* Si-Si bond of Si(OH)₂-Si on an edge of an H-terminated ten-atom silicon cluster (a (100) surface model), oxidized by H₂O₂ in the presence of HCl in water, 3 more H2O in the explicit shell, preassociated etchant at 1 mol/L, alternative to the lowest route, oxidation via several elementary steps: LC-ωPBE-D3(BJ)/SMD//B3LYP-D4 (remark: this method missed its lab check) ΔG‡ at 25 °C (maximum rise in G from the reactants or any prior minimum) 126.9 kJ/mol
* bare Mo(110), band of the skeletal bend at B bonded to two F and Mo (the higher in wavenumber of 2 such; one mode per cell) at the reacting site before the step F* + BF2* → BF3 (earlier: BF3 dissociates at its bond to F), 1.1 nm² cell: r2SCAN+rVV10 (remark: such values missed their lab check in r2SCAN+rVV10) ω_harm 547 cm^-1
* bare Re(0001) surface, ordered monolayer of the carboxylic acid C13H26O2 (R-COOH → RCOO* + ½ H2, R = dodecyl), Γ = 3.81 molecules nm⁻², 1/cell: r2SCAN+rVV10 on rev-vdW-DF2 geometries (remark: not checked against measurements) reaction energy per molecule relative to the uncoated surface and gas-phase molecules (negative = favorable) -2.54 eV, Φ_bare 5.18 eV
* Ir(acac)(CO)₂* → Ir(acac)(CO)* + CO* on Ir(211) with 2.2 Si per nm² preadsorbed, 1.82 nm² cell, acac: acetylacetonate: optB88-vdW//rev-vdW-DF2 (remark: the same calculation in rev-vdW-DF2 missed its lab check on clean surfaces' barriers) activation energy (Ea) relative to the adsorbed reactant state 0.09 eV, apparent activation barrier, referenced to the gas-phase reactant -3.22 eV